DFT results

| formula | space group | theory | remark | result |
|---|---|---|---|---|
| P-3m1 Ta2C(0001) on C2/m TaAs2(20-1) | - | r²SCAN+rVV10 | - | work of separation (WoS) 3.88 J m-2; closest atomic contact across the interface 2.47 Å; contact potential difference (CPD) -0.126 eV |
| VN(100) [Fm-3m] grown on BiInO₃(110) [Pna2₁] | - | r²SCAN+rVV10 | - | closest atomic contact across the interface 1.94 Å; interface dipole potential step ΔV 0.275 eV |
| monoclinic K₃AlO₃ | C2/m, #12 | DFT (r2SCAN) | - | formation enthalpy -2.17 eV per atom |
| Pnma NiSi(011) on P42/mnm GeO2(101), fit 2 | - | r²SCAN+rVV10 with HSE06 band edges | this method failed a lab check: a barrier's change between two metals on one substrate | Schottky barrier Φ_n 0.413 eV; Schottky barrier Φ_p 3.34 eV |
| Zr2Fe | I4/mcm | DFT (r2SCAN) | - | calculated density 6.94 g/cm³; energy relative to competing phases 112 meV per atom; E_coh per atom 5.34 eV per atom; electronic DOS g(E_F) 1.25 per eV per atom |
| LaInO₃(110) [Pnma]/BaMg₂As₂(0001) [P-3m1] heterojunction | - | r²SCAN+rVV10 with HSE06 band edges | - | valence-band offset (LaInO₃ minus BaMg₂As₂) -2.31 eV; conduction-band offset (LaInO₃ minus BaMg₂As₂) 0.462 eV |
| P6/mmm YGa2(10-11) on P41212 MgAs4(101) | - | r²SCAN+rVV10 with HSE06 band edges | this method failed a lab check: a barrier's change between two metals on one substrate | Schottky barrier Φ_n 0.659 eV; Schottky barrier Φ_p 0.744 eV |
| NiSi₂(110) [Fm-3m] grown on ZnS(110) [F-43m] | - | r²SCAN+rVV10 | - | closest atomic contact across the interface 2.27 Å; interface dipole potential step ΔV 0.108 eV |